Computed values

[HSE06] Mn3FeSe5 (space group P1): theoretical least direct gap = 0.28 eV, density = 4.43 g/cm³
[r2SCAN] Hf2Fe2In (space group P4/mbm): formation energy = -0.1 eV/atom
[HSE06] SrCdBi2 (space group I4/mmm): theoretical band gap = 0.0 eV
[HSE06] Au2AsS2 (space group P-1): theoretical least direct gap = 1.69 eV